{"compound": "Li2Mo2Se3 (101)", "space_group": "P-1, triclinic", "method": "DFT-r2SCAN", "remark": "may be polar", "surface energy γ [J/m2]": 0.45}
{"compound": "LiGdHg6Cd4Te4Se8", "space_group": "P1", "system": "(100) surface", "method": "r2SCAN+rVV10", "surface energy γ [J/m2]": 0.26}
{"compound": "Ir3Cu3Ga8 (321)", "space_group": "Pm-3m, cubic", "method": "DFT-r2SCAN", "surface energy γ [J/m2]": 0.82}
{"compound": "Fe8Ga", "space_group": "C2/m", "system": "(20-1) surface", "method": "DFT-r2SCAN", "surface energy γ [J/m2]": 2.37}
{"compound": "Hg8GaGe2AsTe16 (111)", "space_group": "P-4, tetragonal", "method": "r2SCAN+rVV10", "surface energy γ [J/m2]": 0.36}
{"compound": "NiPd3Be4 (104)", "space_group": "P4/mmm, tetragonal", "system": "spin-restricted", "method": "DFT-r2SCAN", "surface energy γ [J/m2]": 1.98}
{"compound": "AgAlSnSe4 (013)", "space_group": "Imma, orthorhombic", "method": "DFT-r2SCAN", "remark": "perhaps lowered by a distortion", "surface energy γ [J/m2]": 0.38}
{"compound": "Li3Cd6In3Te4Se8", "space_group": "P-4", "system": "(001) surface", "method": "r2SCAN+rVV10", "surface energy γ [J/m2]": 0.55}
{"compound": "LaMo6Te8", "space_group": "R-3", "system": "(10-11) surface", "method": "DFT-r2SCAN", "surface energy γ [J/m2]": 0.38}
{"compound": "Gd2RhAg (110)", "space_group": "P4/mmm, tetragonal", "method": "DFT-r2SCAN", "surface energy γ [J/m2]": 1.01}
{"compound": "Fe2Pt3Al (11-2)", "space_group": "C2/m, monoclinic", "method": "DFT-r2SCAN", "surface energy γ [J/m2]": 1.71}
{"compound": "NbGe2 (22-43)", "space_group": "P6222, hexagonal", "method": "r2SCAN+rVV10", "surface energy γ [J/m2]": 1.88}
{"compound": "KCdP (0001)", "space_group": "P63/mmc, hexagonal", "method": "DFT-r2SCAN", "remark": "may be polar", "surface energy γ [J/m2]": 0.75}
{"compound": "Ba5Pt2Ga2O5 (110)", "space_group": "P4/mmm, tetragonal", "method": "DFT-r2SCAN", "surface energy γ [J/m2]": 0.64}
{"compound": "Pb13TcS14 (01-12)", "space_group": "R-3, rhombohedral", "method": "r2SCAN+rVV10", "surface energy γ [J/m2]": 0.48}
{"compound": "Zr3Zn17 (100)", "space_group": "Im-3, cubic", "method": "DFT-r2SCAN", "surface energy γ [J/m2]": 1.31}